## amorphous oxide of Ga and Zn in the atomic ratio 1:2, O atom (bonded to 2 Ga and 1 Zn; 3.00 Å from the defect) at an O vacancy with one H 2.6 Å away (charge -1; as H on metal; the missing O was bonded to 4 Zn; the metals nearest to the vacant site are Zn at 1.5 Å, Zn at 1.6 Å, Zn at 1.8 Å, Zn at 2.1 Å and Zn at 3.5 Å)
r2SCAN results
remark: such values missed their lab check; a learned potential made the glass; metals trap two of the electrons, and in HSE06 such forms are almost never as stable as charge +1
nuclear quadrupole coupling constant C_Q of ¹⁷O: 5.07 MHz
quadrupole asymmetry parameter η: 0.85

## (-111)-oriented monoclinic HfO2 after surface hydroxylation (2.3 × 10¹⁴ terminal and 2.3 × 10¹⁴ bridging OH groups/cm²), C atom (bonded to 3 H and Si; one of 3 alike) of intact adsorbed SiMe3(OH), θ = 0.76 nm⁻²
HSE06 ΔSCF on r2SCAN+rVV10 geometries results
remark: its lab check passed, but had no case like this
binding energy Eb of the carbon 1s level with respect to the vacuum level of the surface without adsorbates (calibrated to one measured line): 289.43 eV

## gaseous Ge(OH)(iPr-amd)⁻, doublet, rearranged, anion of: (N,N'-diisopropylacetamidinato)(hydroxo)germanium
ωB97X-D3(BJ) results
remark: the ion is at best metastable
charge on the Ge atom from Hirshfeld population analysis (HPA): -0.10 e
net Hirshfeld spin population at the Ge site: 0.73

## H-terminated 4H-SiC(000-1) (one H per top C atom) after adsorption of 4.1 HCl per nm², 0.98 nm² slab cell
RPBE//r2SCAN+rVV10 results
remark: a rebuilt layer, which a real surface needn't reach; on the hexagonally stacked one of this polytype's two terraces; r2SCAN+rVV10 missed its lab check on level shifts
vacuum level shift relative to the unmodified surface, referenced to the electrostatic potential deep in the slab: 1.34 eV

## a 3-atom Au cluster on bare InP(110), lowest flat-lying form
r2SCAN+rVV10 results
min. d(Au–Au), intracluster: 2.68 Å
shortest distance to a surface P atom: 2.41 Å
cluster net charge from Bader analysis: -0.67 e
net Hirshfeld spin moment of the cluster: 0.2 Bohr magnetons
cluster adhesion energy referenced to the unrelaxed gas-phase cluster in its supported shape (positive means bound): 5.74 eV

## cod adsorbed on Al/Cu-terminated η2-CuAl(001) (axes b < c < a), cod: 1,5-cyclooctadiene
r2SCAN+rVV10//rev-vdW-DF2 results
remark: the same calculation in rev-vdW-DF2 missed its lab check
E_ads (negative if bound): -1.35 eV
reaction energy of formation from gaseous CH4 and gaseous H2: 7.86 eV

## solid Bi(iPr)3, molecular crystal, space group Pc, 2 formula units per primitive cell
rev-vdW-DF2 results
remark: this method missed its lab check on differences between like compounds; melting and decomposition are ignored; this method overstates metal-organics' vapor pressures, on average over tenfold; the crystal's vibrations may need more k-points; this functional's sublimation energies depend on the pseudopotentials
log10 of the vapor pressure in Pa at -25 °C: -0.6
log10 of the vapor pressure in Pa at 25 °C: 2.2
log10 of the vapor pressure in Pa at 75 °C: 4.2
T_subl at p_sat = 1 Torr: 296 K

## bare Co(0001) surface, reaction ZnEt* → Zn* + Et* (further dissociation; following ZnEt2 → ZnEt* + Et*; the grafted Zn is bonded to three Co of the surface), in-plane supercell area 0.84 nm²
r2SCAN+rVV10 results
remark: not checked against measurements
energy of the products relative to the reactants: 0.23 eV
reaction energy for forming the product at the most favorable site found: 0.12 eV

## organosilicate glass (SiCOH) with 25% of the bridging O atoms replaced by CH2 (Si32C16O48H32 supercell), reaction Si-O + CH3OH → Si-OCH3 + H-O of one molecule with one Si-O bond, mean value for 3 representative bonds
PBE0-D3(BJ) on r2SCAN+rVV10 geometries results
remark: the same calculation in r2SCAN+rVV10 missed its lab check on reaction energies; the glass is a bond-switching model
product-state energy with the free molecule plus empty glass as the zero of energy (negative = more stable): 1.18 eV

## amorphous Ta2O5 bearing 4.7 OH groups per square nanometer, C atom (in C9H24N3Zr; bonded to 3 H and N; one of 3 alike) of the adsorbed product of the step O-H* + Zr(NEtMe)4 → O-Zr(NEtMe)3* + HNEtMe, θ = 0.79 nm⁻²
PBEsol ΔSCF on r2SCAN+rVV10 geometries results
remark: its lab check passed, but had no case like this; one small patch, and a learned potential made the glass; the surface is metastable, as it has a lower form; the product may have lower forms
binding energy Eb of the carbon 1s level with respect to the vacuum level of the surface without adsorbates (calibrated to one measured line): 290.18 eV

## free-standing (100) slab of polar orthorhombic (Pca21) ZrO2 with 6 cation layers, polar axis ∥ c, uncapped, 1×2 cell, Zr-site In doping in the surface cation plane, 2 In and 1 O vacancy per 51 Å²
one-shot HSE06 on r2SCAN+rVV10 orbitals and geometries results
remark: the same calculation in r2SCAN+rVV10 missed its lab check; the doped film is only metastable; the doped film is only metastable with the dopants in the middle; includes a rearrangement of a face with the dopants in the middle
In segregation energy relative to the film center, negative when favorable: -0.599 eV per In

## orthorhombic CN4Si2 (Aea2), manganese interstitial (Mn_{i})
DD-RSH-CAM results
dNN(Mn–N) at q = +2: 2.19 Å
dNN(Mn–N) at q = +1: 2.09 Å
dNN(Mn–C) at q = 0: 2.04 Å
dNN(Mn–C) at q = -1: 2.05 Å
dNN(Mn–C) at q = -2: 2.06 Å
dNN(Mn–C) at q = -3: 2.05 Å

## W(110) with adsorbed W(C6H6)
rev-vdW-DF2 results
remark: an adsorbate's ring lies on the surface, and has nearly left its metal
shortest adsorbate-to-substrate C–W bond distance: 2.20 Å
intra-adsorbate W–C bond length: 2.46 Å
intra-adsorbate W–H bond length: 2.15 Å

## H interstitial in a TiN(001)/amorphous Ta2O5/TiN(001) stack containing 5.2 additional O per nm², in the electrode, 3.3 Å from interface 1, 8.6×10¹³ cm⁻²
r2SCAN results
remark: one site in one model; not checked against measurements
defect formation energy for electrons exchanged with the electrode Fermi level, with respect to H2 molecules: 2.32 eV

## aqueous NH3-assisted H2O2 oxidation of the Si-H bond of SiH(GeH3)2-H, a cluster model for SiGe, microsolvated by 3 additional waters, 1 M etchant with its components preassociated, oxidation via a stepwise route
ωB97M-V/SMD//B3LYP-D4 results
remark: this method missed its lab check
reactant-complex free energy at 25 °C, referenced to the free reactants: 27.3 kJ/mol
Gibbs energy of activation for TS1 measured from the separated reactants (Si-O formation and H transfer, 25 °C): 59.3 kJ/mol
free energy of the adduct intermediate relative to the isolated reactants at 25 °C: 50.6 kJ/mol
ΔG(TS2) vs. separated reactants (H–O forming, Si–H and O–O breaking, 25 °C): 118.0 kJ/mol
relative free energy of the product complex (PC) at 25 °C, with the sum of the isolated reactants set to zero: -383.4 kJ/mol

## the reaction NH3* → NH2* + H* on Ir(211) precovered with 1.6 (EtCp) per nm², 1.82 nm² cell
harmonic transition-state theory on rev-vdW-DF2 results
remark: this method missed its lab check on clean surfaces' barriers
log10 of the forward rate constant in s⁻¹ at 200 °C: 5.6
log10 of the forward rate constant in s⁻¹ at 300 °C: 6.9
log10 of the forward rate constant in s⁻¹ at 400 °C: 7.8
log10 of the reverse reaction rate per site in s⁻¹ at unit coverages and 300 °C: -0.1

## a bilayer of GaSe-type GaInSe2 (Se-In-Ga-Se from the bottom) on GaSe-type GaInSe2 (Se-Ga-In-Se from the bottom) sliding from AbbA BaaB to AbbA CbbC stacking, sites lettered from the bottom, anions in capitals
rev-vdW-DF2 results
remark: not checked against measurements
unit-cell parameter frozen at the single-layer value: 3.904 Å

## slab model of the monoclinic ZrO2 (001) surface (P21/c, free-standing, 6 cation layers), 1 Ba_Zr and 1 V_O in a bare 2×1 cell of 54 Å², dopants in the first subsurface cation layer
r2SCAN+rVV10 results
remark: not checked against measurements; includes a lasting rearrangement of the host
mean doping-induced bond-vector change in cation layer 1 from the dopant-side face: 0.72 Å
mean doping-induced bond-vector change in cation layer 2 from the dopant-side face: 0.52 Å
mean doping-induced bond-vector change in cation layer 3 from the dopant-side face: 0.12 Å
mean doping-induced bond-vector change in cation layer 4 from the dopant-side face: 0.05 Å
mean doping-induced bond-vector change in cation layer 5 from the dopant-side face: 0.02 Å
mean doping-induced bond-vector change in cation layer 6 from the dopant-side face: 0.02 Å

## amorphous In-Ga-Zn oxide (In:Ga:Zn = 1:4:1), O atom (neighbours Ga at 1.81 Å (which has 4 O), Ga at 1.92 Å (5 O), In at 2.15 Å (6 O)), defect-free, quenched sample 6, 1 eV broadening, energy scale calibrated to ZnO's measured peak
r2SCAN with half a core hole results
remark: not checked against measurements; a learned potential made the glass
O K-edge XAS peak cross-section (1st of 4 peaks): 1.19 Mb
X-ray absorption cross-section σ at the 2nd of 4 O K-edge peaks: 0.98 Mb
O K-edge NEXAFS cross section at the 3rd of 4 maxima: 0.73 Mb
oxygen K-edge X-ray absorption cross section at peak 4 of 4: 0.68 Mb

## one Sr atom on free-standing pristine monolayer 1T-HfS2, where it lands
r2SCAN+rVV10 results
remark: the spin state depends on the k-mesh
Hirshfeld magnetic moment of Sr: 0.03 Bohr magnetons
M_tot: 2 Bohr magnetons

## wurtzite GaN (P63mc), O on N's site next to a vacancy of Ga, net spin 1 μB at charge +1 and 2 μB at charge 0
HISS results
remark: the spin is unsure; may be a broken-symmetry spin state
offset ΔQ of the potential energy curve minima for charge states +1 and 0: 1.91 amu^½ Å
ΔR_max between charge states +1 and 0: 0.16 Å

## amorphous In-Ga-Zn oxide (In:Ga:Zn = 2:3:1), O atom (bonded to 1 In, 1 Ga and 1 Zn; 3.42 Å from the defect) at interstitial H (charge -1; as H on metal; nearest metals Ga at 1.7 Å, Zn at 1.7 Å, Ga at 2.5 Å, In at 3.5 Å and In at 3.6 Å)
LAK on r2SCAN geometries results
remark: such values missed their lab check; a learned potential made the glass; usually not the lowest form at this charge; includes a lasting rearrangement of the glass
nuclear quadrupole coupling constant C_Q of ¹⁷O: 5.40 MHz

## Si(110) covered by 1 ML H (one per top Si atom), etch step OH(g) → OH (on the site's own Si and its neighbour Si), with the surface's Si-Si parted (the first reaction of OH• near the Si-Si back bond of (*Si)(*SiH)2Si(OH)), 1.25 nm² slab cell
rev-vdW-DF2//r2SCAN+rVV10 results
remark: not checked against measurements
reaction energy from the separated reactants to the product: -2.19 eV

## cubic BN (F-43m), missing nitrogen atom (v_{N}), spin-polarized, total moment 1 μB at charge state +2 and 0 μB at charge state +1
HISS results
remark: such barriers missed their lab check, and real ones can be far lower
classical hole-capture energy barrier from the crossing of the configuration-coordinate curves, initial charge +1: 0.00 eV
Marcus barrier for hole capture in charge state +1: 0.00 eV

## cubic HfN (Fm-3m), vanadium substitutional on hafnium
PBEsol on r2SCAN geometries results
remark: not checked against measurements
defect formation energy of dissolved V, chemical potentials fixed by bulk V and bulk Hf: 1.78 eV

## Ru_Si in C54-TiSi2(131) (Si/Ti termination, site depth 2.8 Å), unit cell with a < b < c, Ru leaves the site during geometry optimization
RPBE on rescaled rev-vdW-DF2 geometries results
remark: the same calculation in rev-vdW-DF2 missed its lab check on pure metals
substitution energy E_sub (Ru on the Si site, elemental solid reference states): 0.66 eV
energy of the impurity at this site relative to the same kind of site 4.6 Å deep (negative means more stable here): -0.65 eV

## bare Ta(110), reaction CCTBA → CO* + C11H10Co2O5* (dissociative adsorption), 1.23 nm² cell
rev-vdW-DF2//r2SCAN+rVV10 results
remark: r2SCAN+rVV10 missed its lab check on barriers
activation barrier relative to the adsorbed state: 0.24 eV
ΔETS with reactants at infinite separation as reference: -8.56 eV
reverse activation energy: 0.19 eV

## CH3OH adsorbed on the Rh(111) surface with 1.3 preadsorbed acetylacetonate ligands per nm², 1.57 nm² cell, acac: acetylacetonate
rev-vdW-DF2 results
remark: this method missed its lab check on clean surfaces; the clean surface's cell may differ in width
adsorption energy difference from the bare surface (positive if weaker): -0.17 eV

## the aqueous cleavage of the Hf-O bond of Hf(OSiH3)2(OH)-OSiH3 (a cluster model of a silicate of Hf) by water, 3 further explicit waters, in pure water, hydrolysis
r2SCAN-D4/SMD//B3LYP-D4 results
remark: this method missed its lab check; the metal has fewer neighbors than in many solids, so may react far more easily than its film; the metal may hold too few waters; ωB97M-V's barriers on metals are below measured ones; forms with a further bridge, which can be much lower, were left out
Gibbs free energy barrier at 25 °C (largest rise from the reactants or any preceding minimum): 55.2 kJ/mol
log10 of the pseudo-first-order Eyring rate constant per bond in s⁻¹ at 25 °C in pure water: 3.1

## A-type La2O3, complex formed by a missing oxygen atom and an aluminum substitutional on lanthanum (v_{O}–Al_{La}), charge -2, spin 1, on the O site with 4 La at a mean 2.39 Å, about C1 symmetry, nucleus: La with 7 O at 2.31 to 2.75 Å, 8.73 Å from the atom with the most spin
HSE06 results
remark: hardly checked against measurements for such a metal; the ground state is unsure; probably depends on the cell's size; the orbital term is left out, and may be large; the isotropic part lacks core polarization
isotropic HFCC for lanthanum-139: 13.1 MHz
anisotropic HF constant b of ¹³⁹La (defined by A∥ = a + 2b): -0.25 MHz

## hexagonal Si2V (P6222), oxygen interstitial (O_{i}), O at its preferred site, with 2 Si and 2 V in its coordination shell
r2SCAN results
closest O-Si contact: 1.69 Å
closest O-V contact: 1.96 Å
d(O–nearest ideal Si site): 1.34 Å

## cubic O3Y2 (Ia-3), complex formed by a germanium substitutional on yttrium and a calcium substitutional on yttrium (Ge_{Y}–Ca_{Y}), charge +1, spin 1/2, on the Y site with 6 O at a mean 2.28 Å and the Y site with 6 O at a mean 2.28 Å, about C1 symmetry, nucleus: Y with 6 O at 2.24 to 2.36 Å, 4.95 Å from the atom with the most spin
PBEsol on HSE06 geometries results
spin density integrated over the atom's Voronoi cell: 0.003 electrons